Calculated properties

Compound & Space group & Method & Lowest optical phonon frequency at Γ (imaginary shown as negative) [1/cm] \\
\hline
SnZrBa$_2$O$_6$ & Fm$\bar{3}$m & r2SCAN & 82.49 \\